DFT results

AgSc(SeO4)2 (No. 12), T = 300 K | r²SCAN | κ_L,a 1.3 W m-1 K-1 | κ_L,b 1.9 W m-1 K-1 | lattice thermal conductivity along the c axis 0.88 W m-1 K-1
ScNb3(PO4)6 (R3), at 300 K | r²SCAN | lattice thermal conductivity 1.9 W m-1 K-1 | monoisotopic lattice thermal conductivity 1.9 W m-1 K-1 | κ_ph with boundary scattering for 100 nm grains 1.7 W m-1 K-1 | phonon thermal diffusivity 1.0 mm²/s | heat-capacity-weighted anharmonic linewidth (% of frequency) 2.5
quadruple perovskite DyCu3Fe4O12 (No. 204), T = 600 K | r2SCAN+U | lattice thermal conductivity 2.0 W m-1 K-1 | monoisotopic lattice thermal conductivity 2.0 W m-1 K-1 | κ_ph with boundary scattering for 100 nm grains 1.8 W m-1 K-1 | phonon thermal diffusivity 0.51 mm²/s | heat-capacity-weighted anharmonic linewidth (% of frequency) 6.7
Fe2(HPO3)3 (ferric phosphite) (No. 176), T = 600 K | r2SCAN+U | κ_L,a 1.1 W m-1 K-1 | κ_L,b 1.1 W m-1 K-1 | lattice thermal conductivity along the c axis 4.2 W m-1 K-1
RbCr3O8 (No. 12), T = 300 K | r2SCAN+U | κ_L,a 1.7 W m-1 K-1 | κ_L,b 2.5 W m-1 K-1 | lattice thermal conductivity along the c axis 0.77 W m-1 K-1
GdWO4Br (gadolinium bromide tungstate) (No. 2), T = 300 K | r²SCAN | κ_L,a 0.97 W m-1 K-1 | κ_L,b 0.98 W m-1 K-1 | lattice thermal conductivity along the c axis 1.0 W m-1 K-1
SrSO4 (strontium sulphate) (No. 14), T = 600 K | r²SCAN | κ_L,a 1.4 W m-1 K-1 | κ_L,b 1.2 W m-1 K-1 | lattice thermal conductivity along the c axis 1.3 W m-1 K-1
AgHfO(PO4) (No. 15), T = 300 K | r²SCAN | κ_L,b 1.3 W m-1 K-1
quartz-type gallium(III) phosphate, T = 600 K | r²SCAN | lattice thermal conductivity 2.6 W m-1 K-1 | monoisotopic lattice thermal conductivity 2.6 W m-1 K-1 | κ_ph with boundary scattering for 100 nm grains 2.1 W m-1 K-1 | phonon thermal diffusivity 0.95 mm²/s | heat-capacity-weighted anharmonic linewidth (% of frequency) 3.7
MgSe2O7 (P-1), at 300 K | r²SCAN | lattice thermal conductivity 2.2 W m-1 K-1 | monoisotopic lattice thermal conductivity 2.2 W m-1 K-1 | κ_ph with boundary scattering for 100 nm grains 1.8 W m-1 K-1 | phonon thermal diffusivity 1.1 mm²/s | heat-capacity-weighted anharmonic linewidth (% of frequency) 2.4
K2Ca(CO3)2 (No. 166), T = 300 K | r²SCAN | lattice thermal conductivity 2.3 W m-1 K-1 | monoisotopic lattice thermal conductivity 2.3 W m-1 K-1 | κ_ph with boundary scattering for 100 nm grains 2.0 W m-1 K-1 | phonon thermal diffusivity 1.1 mm²/s | heat-capacity-weighted anharmonic linewidth (% of frequency) 3.7
Sm2(CN2)3 (No. 12), T = 600 K | r²SCAN | κ_L,a 3.0 W m-1 K-1 | κ_L,b 3.6 W m-1 K-1 | lattice thermal conductivity along the c axis 6.2 W m-1 K-1
Mn2Ru(CN)6 (manganese(II) hexacyanoruthenate(II)) (No. 162), T = 300 K | r²SCAN | κ_L,a 3.6 W m-1 K-1 | κ_L,b 3.6 W m-1 K-1 | lattice thermal conductivity along the c axis 4.4 W m-1 K-1
K2CdP2O7 (No. 15), T = 300 K | r²SCAN | κ_L,a 1.5 W m-1 K-1 | κ_L,b 1.5 W m-1 K-1
Sr3(BO3)2 (strontium orthoborate) (No. 167), T = 300 K | r²SCAN | lattice thermal conductivity along the c axis 1.4 W m-1 K-1
Na2PdC2 (No. 164), T = 300 K | r²SCAN | lattice thermal conductivity 6.6 W m-1 K-1 | monoisotopic lattice thermal conductivity 6.6 W m-1 K-1 | κ_ph with boundary scattering for 100 nm grains 5.2 W m-1 K-1 | phonon thermal diffusivity 3.4 mm²/s | heat-capacity-weighted anharmonic linewidth (% of frequency) 3.2